gaseous trichloro(methyl)silane (SiMeCl3), Si atom (bonded to C and 3 Cl), isolated, in vacuum
functional: r2SCAN+rVV10
Si-C bond distance: 1.84 angstrom
Si-Cl bond distance: 2.04 angstrom